[transition-state theory on rev-vdW-DF2//r2SCAN+rVV10] amorphous SiO2 with 4.1 OH per nm², reaction [C4H10O2Si]H* + MoCl5 → [C4H10O2Si]MoCl4* + HCl at a full inhibitor layer of butyltrihydroxysilane (bound by Si(nBu)(OH)3 + H* → SiC4H11O2* + H2O; 2.8 per nm²), less one molecule per cell,, 1.45 nm² cell, gas at 10 Pa (remark: not checked against measurements; an unconfirmed saddle; one patch of a glass that a learned potential made; the slab has a lower form; with estimated vibrations): Arrhenius activation energy of the reaction from the adsorbed state (400 °C) = 1.09 eV, log10 of the rate constant of the reaction from the adsorbed state in s⁻¹ (400 °C) = 6.4, log10 of the reaction probability per collision (400 °C) = -3.4
[transition-state theory on HSE06-D3(BJ)//r2SCAN+rVV10] amorphous Si3N4 with 4.3×10¹⁴ cm⁻² NH2 and 4.3×10¹⁴ cm⁻² NH, reaction [C5H7O2]* + Mo(cht)(CO)3 → [C5H7O2]Mo(cht)(CO)2* + CO (Mo(cht)(CO)3 = tricarbonyl(cycloheptatriene)molybdenum) at a full inhibitor layer of acetylacetone (enol) (bound by Hacac + NH2* → C5H7O2* + NH3; 3.4 per nm²), less one molecule per cell,, supercell area 1.16 nm², p_gas = 10 Pa (remark: not checked against measurements; an unconfirmed saddle; its edge-sharing tetrahedra may be unusually reactive; one patch of a glass that a learned potential made; the slab has a lower form; with estimated vibrations): Arrhenius activation energy of the reaction from the adsorbed state (250 °C) = 1.56 eV, log10 of the rate constant of the reaction from the adsorbed state in s⁻¹ (250 °C) = -1.7, log10 of the reverse rate constant in s⁻¹ (250 °C) = 7.6, log10 of the reaction probability per collision (250 °C) = -14.0
[transition-state theory on rev-vdW-DF2//r2SCAN+rVV10] amorphous Al2O3 with 7.2 OH per nm², reaction O-H* + SiMe3(NEt2) → O-SiMe3* + HNEt2 (SiMe3(NEt2) = (diethylamino)trimethylsilane), 1.11 nm² cell, gas at 10 Pa (remark: this method missed its lab check on sticking probabilities; one patch of a glass that a learned potential made; the slab has a lower form): Arrhenius activation energy of the reaction from the adsorbed state (250 °C) = 0.95 eV, log10 of the rate constant of the reaction from the adsorbed state in s⁻¹ (250 °C) = 1.9, log10 of the reverse rate constant in s⁻¹ (250 °C) = -2.1, log10 of the reaction probability per collision (250 °C) = -8.3
[transition-state theory on rev-vdW-DF2//r2SCAN+rVV10] bare Ru(0001), reaction Ru(EtCp)(NC4H4) → C11H12NRu* + H* (by C-H scission; Ru(EtCp)(NC4H4) = (ethylcyclopentadienyl)(pyrrolyl)ruthenium) at a full inhibitor layer of (dimethylamino)trimethylsilane (bound by SiMe3(NMe2) → SiC5H14N* + ½ H2; 1.9 per nm²), 1.57 nm² cell, gas at 10 Pa (remark: not checked against measurements; from a constrained structure, not a true saddle; the inhibitors move aside, over an unknown barrier; the top may be a constrained point on the way into the layer; with estimated vibrations): Arrhenius activation energy of the reaction from the adsorbed state (250 °C) = 0.71 eV, log10 of the rate constant of the reaction from the adsorbed state in s⁻¹ (250 °C) = 5.2, log10 of the reverse rate constant in s⁻¹ (250 °C) = 4.6, log10 of the reaction probability per collision (250 °C) = -8.1